{"compound": "atomic I adsorbed on N-terminated ε-TaN(10-11)", "method": "r²SCAN+rVV10//rev-vdW-DF2", "remark": "the same calculation in rev-vdW-DF2 missed its lab check on binding energies", "G_ads (harmonic), 10 Pa, 200 °C [eV]": -2.99, "G_ads (harmonic), 10 Pa, 300 °C [eV]": -2.79, "G_ads (harmonic), 10 Pa, 400 °C [eV]": -2.58}
{"compound": "H at an O vacancy site in amorphous Ga Zn oxide with Ga and Zn in the atomic ratio 1:1", "system": "site mean", "method": "HISS", "remark": "a learned potential made the glass; not checked against measurements", "energy change per H on filling the vacancy from H2 gas (negative if energy is released), charge state 0 when empty and +1 when filled, E_F = E_C [eV]": 0.36, "energy change per H on filling the vacancy from H2 gas (negative if energy is released), charge state +2 when empty and +1 when filled, E_F = E_C [eV]": -1.58}
{"compound": "gas-phase dissociative electron attachment e⁻ + AlH(OEt) → AlH⁻ + OEt", "method": "CCSD(T)//ωB97X-D3(BJ)", "remark": "not checked against measurements; a structure keeps a stray imaginary mode", "E_th (thermochemical, 0 K) [eV]": 3.23}
{"compound": "2H-MoTe2", "system": "point defect Ru(Mo), best-case growth conditions for incorporation, μ_Ru = -1.24 eV and μ_Mo = -0.92 eV with the elemental standard states as zero", "method": "r²SCAN+rVV10 with HSE06 band edges", "remark": "a lower state may be missing; not checked against measurements", "E_f(q = -1, E_F = E_VBM) [eV]": 2.52, "E_f(q = -2, E_F = E_VBM) [eV]": 3.95}
{"compound": "HCOOH(ads) → CHOH(ads) + O(ads) on Rh(111) at a CO precoverage of 6.0 nm⁻²", "system": "slab cell with a surface area of 1.01 nm²", "method": "rev-vdW-DF2", "remark": "this method missed its lab check on clean surfaces' barriers; the clean surface's value is doubtful", "ΔE_TS relative to the clean surface (gas-phase reference for both) [eV]": 0.04}
{"compound": "HCl-adsorbed AlN(10-10) (surface density 6.5 HCl nm⁻², no preadsorbed species)", "system": "reaction HCl(g) → HCl(surface, split or whole), 0.93 nm² slab cell", "method": "RPA@PBEsol//r²SCAN+rVV10", "remark": "not checked against measurements", "mean ΔE_rxn from zero up to this coverage [eV]": -3.07}
{"compound": "uncovered (110) face of tungsten", "system": "O atom (bonded to H and C, and to W of the surface) of intact adsorbed HCOOH, surface concentration Γ = 0.88 nm⁻²", "method": "RPBE ΔSCF on r²SCAN+rVV10 geometries", "remark": "not checked against measurements", "O 1s BE shift (adsorbate-free surface WF added, ref. O bound to H and C in HCOOH gas) [eV]": -2.60}
{"compound": "MgO", "system": "point defect Pt(Mg), most favourable atomic arrangement for each defect charge", "method": "HSE06 hybrid DFT", "remark": "not checked against measurements", "relaxation volume ΔV_rel of the +1 charge state, Fermi energy at the valence band edge [Å³]": 5.0, "relaxation volume at charge +1, Fermi level at the bottom of the conduction band [Å³]": 15.3}
{"compound": "otherwise clean GaN(11-20)", "system": "reaction CH3* + H* → CH4(g) (recombinative desorption) at two bonded surface atoms (Ga-CH3 and N-H), 1.14 nm² cell", "method": "ωB97M-V//r²SCAN+rVV10", "remark": "not checked against measurements", "ΔE_rxn (separated products) [eV]": 0.99, "reaction energy ΔE before by-product desorption, products adsorbed [eV]": 0.72, "desorption energy of the gas-phase product [eV]": 0.26}
{"compound": "free-standing (111) slab of polar orthorhombic (Pca21) Hf0.5Zr0.5O2 with 2 cation layers", "system": "polar c axis, alternating Hf/Zr planes, 4 × (O → 2 F) per 45 Å² surface cell on each side", "method": "HSE06 on r²SCAN+rVV10 geometries", "remark": "not checked against measurements; includes the effect of the field from its faces' net charge; it may have no barrier to the lower form; only metastable", "slab excess energy over the bulk crystal and isolated HF and H2O at 0 K, divided by the combined area of both faces [J/m^2]": -0.680, "relative energy ΔE with the bulk m-phase (P21/c) and isolated HF and H2O at 0 K as reference states [meV per cation]": -415.0, "energy of the exchange reaction between the bare film and HF, evolving H2O, per O replaced by 2 F (negative if exothermic) [eV]": -1.321}
{"compound": "ZrO2(-111) (monoclinic phase, bare surface)", "system": "etch step *ZrF + HF(g) → *ZrF-F + H (on 1 O) (HF splitting its H-F bond; once the site has reacted with 1 HF), 1.33 nm² slab cell", "method": "rev-vdW-DF2//r²SCAN+rVV10", "remark": "not checked against measurements; a higher saddle may lie on the way; the saddle covers only a later part of the step", "forward activation energy, relative to the initial state (IS) [eV]": 0.09, "relative energy of the transition state, with the separated reactants as zero [eV]": -1.24, "overall barrier (largest rise from any state to a later one) [eV]": 0.09}
{"compound": "gas-phase protolysis Ir(acac)(cod) + N2H4 → Ir(NH2NH)(cod) + Hacac", "system": "Hacac: acetylacetone (enol), acac: acetylacetonate, cod: 1,5-cyclooctadiene", "method": "ωB97X-D3(BJ)", "activation entropy ΔS‡ at 298 K and 1 bar for the singlet pathway from isolated reactants [J/(mol K)]": -169.7, "ΔE_ZPE (singlet TS minus separated reactants) [kJ/mol]": -0.5}
{"compound": "low-density amorphous InGaZnO4 (5.24 g/cm³) with an O vacancy", "system": "structure 3, 168 atoms per cell", "method": "HSE06 + transition-state theory with r²SCAN prefactors", "remark": "a learned potential made the glass; not checked against measurements; corrected for the glass's own relaxation", "activation energy of diffusion for the defect in the +2 charge state, 100–400 °C [eV]": 1.85, "log10 of the diffusion pre-exponential factor D_0 in cm²/s, charge state +2, 100 to 400 °C": 0.9}
{"compound": "O_P in single-layer phosphorene without substrate", "method": "HSE06 hybrid DFT", "remark": "such values missed their lab check", "acceptor ionization energy (0/1-) [eV]": 1.09, "(0/1-) thermodynamic transition level below the conduction band edge [eV]": 0.50, "(0/-1) charge transition level relative to the vacuum level [eV]": -4.37}
{"compound": "AbA/CaC/AcA polytype of 3-layer WSe2", "system": "stacking sequence read from the bottom up, capital letters denote anions", "method": "r²SCAN+rVV10", "interlayer distance between the facing atomic planes of layers 1 and 2 from the bottom [angstrom]": 3.280, "interlayer distance between the facing atomic planes of layers 2 and 3 from the bottom [angstrom]": 3.265}
{"compound": "monoclinic HfO2", "space_group": "P21/c", "system": "C on O's site next to N on O's site, charge +2, at a 3-fold site of O, C1 symmetry, local vibrational mode: the only one, mainly a stretch of N-C", "method": "PBEsol at r²SCAN's lattice", "remark": "its lab check passed, but had no case like this", "wave number within the harmonic approximation [cm⁻¹]": 1685}